Task: estimate the DFT-PBEsol result for tetragonal Ti2SnPb3O9 [P4mm].
Answer: formation energy -2.1 eV atom⁻¹

Q: What does DFT (r2SCAN) give for Ge3C [P-6m2] (remark: doubtful: it includes the strain energy of another functional's geometry)?
A: The formation energy is 0.6 eV atom⁻¹.